When cubic Na3SeF (space group Pm-3m) is calculated with HSE, the unit-cell edge length a is 4.503 Å, the ρ_calc is 3.036 g/cm^3 and the mean distance to the closest neighbouring atom is 2.438 Å. We ran r²SCAN+D4 on monoclinic SrZn2Cl5F (space group Cm) and found that its formation energy per atom is -2.02 eV/atom. We ran GGA-PBEsol on orthorhombic Mo2TiSi3 (space group Amm2) (+0.75% [010] uniaxial strain) and found that its mean atomic volume is 14.1 Å³/atom. We ran HISS on tetragonal CsZn4BiAs2 (space group P4/mmm) (+2% uniaxial deformation along [001], cell otherwise fixed) (remark: doubtful) and found that its theoretical VBM–CBM gap is 0.39 eV.